Simulation summary

When a trigonal SrGe2(11-20) slab (6.2 Å thick film) is calculated with hybrid DFT (HSE06) (remark: doubtful: the k-mesh, or the interpolation on it, may be too coarse), the E_vac − EF is 3.52 eV.